Computed values

## CdZnAsH [R3̄m]
AM05 results
remark: doubtful: the gap is so narrow that the bands may be crossed or inverted
calculated band gap: 0.04 eV

## CaTi2O4-type MgAl₂O₄, +1.2% biaxial strain in the (001) plane
DFT-PBEsol results
calculated band gap: 4.85 eV

## ordered Mg₀.₂₅Cd₀.₅Hg₀.₂₅S₀.₂₅Te₀.₇₅ [Pm]
MVS results
calculated band gap: 1.21 eV

## SrNi₂Ga₂ [I4/mmm]
HISS results
remark: doubtful: it relaxed to a cell whose proportions differ from the given one's by over 8%
calculated band gap: 0.00 eV

## CSe₂ [R3̄m]
HSE06+D3 results
calculated band gap: 3.29 eV

## rutile SnO2 [P42/mnm], +1.6% uniaxial strain along [110]
DFT-HSE06 results
calculated band gap: 2.83 eV
observed: unstrained SnO2 (tetragonal, P42/mnm): band gap = 3.6 eV

## Heusler Co2FeGe [Fm-3m]
HSEsol results
calculated band gap: 0.00 eV

## ScMnAu2 [P4/mmm], on the lattice of ScMnPt2
DFT-PBEsol results
calculated band gap: 0.00 eV